According to transition-state theory on r²SCAN+rVV10, the reaction O-H* + HfCp2Cl2 → O-Hf(C5H5)Cl2* + CpH (HfCp2Cl2 = dichlorobis(cyclopentadienyl)hafnium) on methyl-terminated amorphous SiO2 with residual OH (2.8 Si-CH3 and 1.4 OH per nm²), a model of SiOCH (lateral cell area 1.45 nm², under 10 Pa of gas) (remark: this method missed its lab check on sticking probabilities; a lower path may exist; one patch of a glass that a learned potential made; the slab may have a lower form; with estimated vibrations) has a log10 of the net rate per site in s⁻¹, ignoring competing reactions (150 °C) of -6.6, a log10 of the net rate per site in s⁻¹, ignoring competing reactions (250 °C) of -5.8, a log10 of the net rate per site in s⁻¹, ignoring competing reactions (350 °C) of -5.3 and a log10 of the net rate per site in s⁻¹, ignoring competing reactions (450 °C) of -4.9. At the transition-state theory on rev-vdW-DF2//r²SCAN+rVV10 level, the reaction O-H* + MoCl5 → O-MoCl4* + HCl at a full inhibitor layer of iodoethane (bound by EtI + H* → C2H5* + HI; 4.5 per nm²) on amorphous Al2O3 with 7.2 OH per nm² (1.11 nm² cell, gas at 10 Pa) (remark: not checked against measurements; from a constrained structure, not a true saddle; one patch of a glass that a learned potential made; the slab has a lower form; with estimated vibrations) shows a log10 of the net rate per site in s⁻¹, ignoring competing reactions (250 °C) of -7.7, a log10 of the net rate per site in s⁻¹, ignoring competing reactions (400 °C) of -6.5 and a log10 of the net rate per site in s⁻¹, ignoring competing reactions (550 °C) of -5.7. At the transition-state theory on r²SCAN+rVV10 level, the reaction Hf(NMe2)4 → C8H23HfN4* + H* (by C-H scission; Hf(NMe2)4 = tetrakis(dimethylamido)hafnium) at a full inhibitor layer of hexafluoroacetylacetone (enol) (bound by Hhfac → C5HO2F6* + ½ H2; 2.5 per nm²) on pristine Ru(0001) (lateral cell area 1.57 nm², under 10 Pa of gas) (remark: not checked against measurements; a product has no bond to the surface, and might desorb; assumes that the H is carried off; the inhibitors move aside, over an unknown barrier; with estimated vibrations) shows a log10 of the net rate per site in s⁻¹, ignoring competing reactions (150 °C) of -4.8, a log10 of the net rate per site in s⁻¹, ignoring competing reactions (250 °C) of -5.2 and a log10 of the net rate per site in s⁻¹, ignoring competing reactions (350 °C) of -5.4. According to transition-state theory on r²SCAN+rVV10, the reaction [C5H7O2]* + Hf(MeCp)2Me2 → Me* + [C5H7O2]Hf(MeCp)2Me (Hf(MeCp)2Me2 = dimethylbis(methylcyclopentadienyl)hafnium) at a full inhibitor layer of acetylacetone (enol) (bound by Hacac + NH2* → C5H7O2* + NH3; 3.4 per nm²), less one molecule per cell, on amorphous Si3N4 with 4.3 NH2 and 4.3 NH per 100 Å² of surface (lateral cell area 1.16 nm², under 10 Pa of gas) (remark: not checked against measurements; from a constrained structure, not a true saddle; its edge-sharing tetrahedra may be unusually reactive; one patch of a glass that a learned potential made; the final products' energy is unknown; the slab has a lower form; with estimated vibrations) has a log10 of the net rate per site in s⁻¹, ignoring competing reactions (150 °C) of -42.9, a log10 of the net rate per site in s⁻¹, ignoring competing reactions (250 °C) of -35.3 and a log10 of the net rate per site in s⁻¹, ignoring competing reactions (350 °C) of -30.2.